Calculated properties

Crystal; Space group; System; Theory; Remark; Result
slab model of the orthorhombic Pca21 ZrO₂ (001) surface (free-standing, 2 cation layers); -; polar axis c, bare, faces named by its polarization as cut; r2SCAN+rVV10; "not checked against measurements; the film left that phase as it relaxed, and what it became depends on the search; the k-mesh can miss a band edge"; "IP of the P+ surface 7.47 eV; ionization potential of the negatively polarized surface 7.47 eV; P+ surface electron affinity 3.06 eV; P− surface electron affinity 3.06 eV; calculated bandgap (counting any surface states) 4.4 eV"
otherwise bare Si(001)-(2×1); -; "reaction GeH3* → GeH2* + H* (decomposition of an adsorbed fragment; the group's H moves to a surface Si atom that is three or more bonds from its site, and its Ge atom bonds to a surface Si atom that is two bonds from its site) at the two atoms of one dimer (Si-GeH3 and Si-H), 2.36 nm² cell"; transition-state theory on RPBE//r2SCAN+rVV10; "r2SCAN+rVV10 missed its lab check on barriers; a lower path may exist; its electronic state is in doubt; the path was followed in a higher electronic state"; "log₁₀ of the first-order rate constant for barrier crossing at 400 °C, in s⁻¹ 6.5; log₁₀ of the first-order rate constant for barrier crossing at 600 °C, in s⁻¹ 7.9; log₁₀ of the first-order rate constant for barrier crossing at 800 °C, in s⁻¹ 8.9; log₁₀ of the first-order rate constant for barrier crossing at 1000 °C, in s⁻¹ 9.5"
a-GaZnO (Ga:Zn = 1:1); -; "O atom (bonded to 2 Ga and 2 Zn; 3.61 Å from the defect) at an O vacancy (charge +2; the missing O was bonded to 2 Ga and 2 Zn; nearest metals Ga at 2.5 Å, Zn at 2.6 Å, Zn at 3.0 Å, Ga at 3.1 Å and Zn at 3.1 Å)"; r2SCAN; "such values missed their lab check; a learned potential made the glass"; "electric quadrupole coupling constant C_Q of the O-17 nucleus -3.28 MHz; ηQ 0.51"
monoclinic ZrO₂ of space group P21/c doped with La (3.12% of cation sites) and Al (3.12% of cation sites), compensated by vacancies on 1.56% of O sites; -; stress-free, one quasi-random Zr30LaAlO63 cell; r2SCAN+rVV10; not checked against measurements; one third of the trace of the optical dielectric tensor 4.82
AlCl3 adsorbed on Al-terminated RuAl(100) precovered with 3.1 (Cp) per nm²; -; 1.61 nm² cell; optB88-vdW//rev-vdW-DF2; "the same calculation in rev-vdW-DF2 missed its lab check on clean surfaces; an adsorbed state may be short-lived; the clean surface's cell may differ in width; it binds differently on the clean surface"; coverage-induced change in adsorption energy from the clean surface (positive if weaker) 1.24 eV
Ni₂Zn₃Ge; Fd-3m; r2SCAN structure; r2SCAN + Boltzmann transport with a constant mean free path; not checked against measurements; "orbital MR (B ⊥ I, Bλ = 100 T nm, three-axis average) 3.8 %; orbital MR (B ⊥ I, Bλ = 1000 T nm, three-axis average) 57 %; orbital Δρ/ρ (B ∥ I, three-axis average, Bℓ = 100 T nm) 2.4 %; orbital Δρ/ρ (B ∥ I, three-axis average, Bℓ = 1000 T nm) 37 %"
gas-phase reaction e + SbO(OH) → Sb(OH) + O⁺ + 2e; -; -; CCSD(T)//ωB97X-D3(BJ); not checked against measurements; Eth (thermochemical, 0 K) 18.37 eV
the gas-phase reaction Al(CH3CH(CH3)O)(CH3)2 + Si(NH2)4 → Al(CH3)2(NH2) + Si(NH2)3(OCH(CH3)2); -; "second reactant: a molecular model of an amino group; surface modeled: silicon nitride"; PW6B95-D3(BJ)//ωB97X-D3(BJ); not checked against measurements; 298 K enthalpy of the transition structure for elementary step 2 of 2 on the singlet PES relative to infinitely separated reactants -78.4 kJ/mol